Calculated properties

At the r²SCAN level, Sr substituting for Ti in B2 TiRu [Pm-3m] (1 in 16) shows a substitution energy E_sub of 5.0 eV.
At the rVV10 level, Bi at the S position in gallium monosulfide (GaS) [#166] (site fraction 1/26) shows a substitution energy E_sub of 2.7 eV.
At the r²SCAN+SOC level, As at the Ge position (next to 1 Si and 3 Sn) in Sn₇Ge₂Si₅ [#160] (site fraction 1/6) (remark: doubtful: it includes the strain energy of another functional's geometry) shows a substitution energy E_sub of 0.4 eV.
According to GGA-PBEsol, Sb at the Mg position in MgCuSnS₄ [#74] (site fraction 1/4) has a substitution energy E_sub of 0.8 eV.
At the HSE level, Cl at the O position (site 2 of 5) in ordered Mg₀.₂Zn₀.₈O [#160] (site fraction 1/20) (remark: doubtful: it includes the strain energy of another functional's geometry) shows a substitution energy E_sub of 2.9 eV.
According to r²SCAN+SOC, Si at the As position in Ba₂As [#62] (site fraction 1/8) (remark: doubtful: it includes the strain energy of another functional's geometry) has a substitution energy E_sub of 1.8 eV.
According to MACE-MPA-0 (machine-learned potential), Zn at the In position in ordered Zr₃In₀.₅Al₀.₅ [#123] (site fraction 1/4) has a substitution energy E_sub of 0.5 eV.
According to MS-B86bl, N at the Ge position in Ba₄GeTeI₂ [#10] (site fraction 1/4) (remark: doubtful: it includes the strain energy of another functional's geometry) has a substitution energy E_sub of 1.0 eV.
At the r²SCAN+rVV10 level, Hg substituting for In (site 1 of 4) in In4GaAl2N7 [Cm] (1 in 8) (remark: doubtful: it includes the strain energy of another functional's geometry) shows a substitution energy E_sub of 3.6 eV.
At the SevenNet-0 (machine-learned potential) level, In at the Si position in Ba₂Ga₃Si [#69] (site fraction 1/4) shows a substitution energy E_sub of 0.2 eV.
According to r²SCAN, Mn at the Ti position (site 2 of 2) in Ti₂AgAl₃ [#156] (site fraction 1/8) has a substitution energy E_sub of 0.1 eV.
According to HSE, Ga at the Ge position in GeBiTe₃ [#2] (site fraction 1/6) (remark: doubtful: it includes the strain energy of another functional's geometry) has a substitution energy E_sub of -1.0 eV.
According to OFR2, Ge substituting for Ni in Ba2NiBiO6 [Fm-3m] (1 in 4) (remark: doubtful: it includes the strain energy of another functional's geometry) has a substitution energy E_sub of -2.7 eV.
At the HSE level, Zr substituting for Ti in Fe2TiO5 [C2/c] (1 in 4) (remark: doubtful: it includes the strain energy of another functional's geometry) shows a substitution energy E_sub of -0.7 eV.
According to PET-OMat-S (machine-learned potential), Cs at the Rb position (6-fold site) in Rb₃RhH₆ [#225] (site fraction 1/12) has a substitution energy E_sub of 0.2 eV.
At the GGA-PBEsol level, Ni at the Al position in ScAl₂Si [#123] (site fraction 1/16) shows a substitution energy E_sub of -0.7 eV.
According to DFT-LDA, Bi at the Sb position (4-fold site) in Sr₂PdCu₄Sb₃ [#21] (site fraction 1/9) (remark: doubtful: it includes the strain energy of another functional's geometry) has a substitution energy E_sub of 0.6 eV.
According to TM, Se at the B position in Nb₃B₂ [#127] (site fraction 1/12) (remark: doubtful: it includes the strain energy of another functional's geometry) has a substitution energy E_sub of 1.4 eV.
According to PET-MAD-S 1.6 (machine-learned potential), Ag at the Pd position (next to 2 Ge and 9 Pd) in Pd₅Ge [#12] (site fraction 1/30) has a substitution energy E_sub of 0.6 eV.
At the HSE level, Cl at the S position (next to 3 Cd) in PbCd₃S₄ [#8] (site fraction 1/16) (remark: doubtful: it includes the strain energy of another functional's geometry) shows a substitution energy E_sub of 0.5 eV.
According to PET-OMat-S (machine-learned potential), Sr at the Ca position (8-fold site) in Ca₃RhZn₃ [#2] (site fraction 1/12) has a substitution energy E_sub of 0.2 eV.
According to r²SCAN, vanadium at the Ta position in TaNb₃W₃Mo [#160] (site fraction 1/4) has a substitution energy E_sub of 0.2 eV.
At the r²SCAN level, Ge at the N position (next to 3 Zr) in Zr₃Si₃N₈ [#146] (site fraction 1/16) shows a substitution energy E_sub of 7.0 eV.
At the GGA-PBEsol level, Ba substituting for K (site 2 of 2) in K2PbHgCl6 [R3] (1 in 6) shows a substitution energy E_sub of -1.7 eV.